DFT results

At the r2SCAN+rVV10 level, the etch step (*N)3Si(NH2) + HF(g) → (*N)2SiF(NH2) + *NH (HF breaking the Si-N back bond, with a neighbouring group of the surface as the proton's relay) on amorphous Si$_{3}$N$_{4}$ slab bearing 4.3 NH$_{2}$ and 4.3 NH per square nanometer of surface (surface Si with pre-reaction bonds to N of 1.72, 1.75, 1.77 and 1.77 Å, of which the 1.77 Å one breaks, lateral cell area 1.16 nm²) (remark: one patch of a glass that a learned potential made; one site of one small amorphous model; the surface is metastable, as it has a lower form) shows an E$_{HOMO}$ − E$_{vac}$ of the slab before reaction of -4.52 eV and a LUMO level of the slab before the etch step (E$_{vac}$ = 0) of -0.78 eV. At the r2SCAN+rVV10 level, Si(100)-p(2×2) + 6.8 Cl/nm², adsorbed on the bare buckled-dimer surface (1.18 nm² surface cell) (remark: this method missed its lab check on level shifts) shows a highest occupied energy level of the slab with respect to vacuum of -6.19 eV and a lowest empty electronic level of the slab, measured from vacuum of -4.91 eV. At the r2SCAN+rVV10 level, the etch step (*O)3SiF + NH3(g) → (*O)2SiF(NH2) + *OH (NH3 breaking the Si-O back bond) on amorphous SiO2 with 4.1 OH per nm² (at the Si that starts bonded to F at 1.58, O at 1.60, O at 1.61 and O at 1.63 Å, whose 1.61 Å bond breaks, 1.45 nm² cell) (remark: one patch of a glass that a learned potential made; one site of one small amorphous model; the reference surface relaxed to a lower form; the surface is metastable, as it has a lower form) shows an E$_{HOMO}$ − E$_{vac}$ of the slab before reaction of -8.21 eV, a LUMO level of the slab before the etch step (E$_{vac}$ = 0) of -2.02 eV and a Δμ$_{z}$ per cell (surface with adsorbed products − initial surface, z pointing out of the surface) of 0.32 e Å.